DFT results

CsYAs2S7 [C2] was studied in r2SCAN+rVV10, where its mean electron mass equals 0.58 electron masses.

Within r2SCAN+rVV10, ordered Cs₀.₅Na₀.₅Br [P4/nmm, #129] is found to have a mean electron mass of 0.37 electron masses.